DFT results

Q: What does r2SCAN+rVV10 give for ZrO2, tetragonal, S.G. P42/nmc, 6.25% of cation sites occupied by Ge (epitaxial constraint: polar phase (111), biaxial strain -2%, orientation of lowest energy for this phase, 1 SQS, Zr30Ge2O64) (remark: not checked against measurements)?
A: The mean optical permittivity is 5.00.

Task: estimate the hybrid DFT (HSE06) result for polar o-phase HfO2 with Zr replacing 50% of the cations plane by plane, in adjacent cation planes normal to its a axis (Hf16Zr16O64 cell at its equilibrium lattice parameters) (remark: not checked against measurements).
Answer: mean optical permittivity 4.56

Q: What does DFT (LDA) give for Hf0.5Zr0.5O2:Si (6.25 cat%) in the monoclinic P21/c phase (fully relaxed, single Hf15Zr15Si2O64 SQS) (remark: not checked against measurements)?
A: The mean optical permittivity is 5.03.

Q: What does DFT-PBEsol give for P42/nmc-phase ZrO2 whose cation sites are 6.25% In and whose O sites are 1.56% vacant, the vacancies compensating the dopant (fully relaxed, single Zr30In2O63 SQS) (remark: not checked against measurements)?
A: The mean optical permittivity is 5.54.

Task: estimate the DFT (r2SCAN) result for P21/c HfO2 (in-plane lattice fixed to the polar phase's (101) plane at 0% biaxial strain, most stable orientation of this phase) (remark: not checked against measurements; the monoclinic phase is strongly distorted).
Answer: mean optical permittivity 4.49

Task: estimate the r2SCAN+rVV10 result for polar orthorhombic (Pca21) ZrO2 with Gd on 6.25% of the cation sites, Ti on 3.12% of the cation sites and compensating vacancies on 1.56% of the O sites (stress-free, one quasi-random Zr29Gd2TiO63 cell) (remark: not checked against measurements).
Answer: mean optical permittivity 5.03

Task: estimate the hybrid DFT (HSE06) result for Hf0.5Zr0.5O2:Al (Pca2₁, 18.8% cation-site substitution, 4.69% of O sites vacant for charge balance) (fully relaxed, single Hf13Zr13Al6O61 SQS) (remark: not checked against measurements).
Answer: mean optical permittivity 4.24

Task: estimate the DFT (r2SCAN) result for polar orthorhombic (Pca21) HfO2 with Pr on 6.25% of the cation sites and compensating vacancies on 1.56% of the O sites (stress-free, one quasi-random Hf30Pr2O63 cell) (remark: not checked against measurements).
Answer: mean optical permittivity 4.68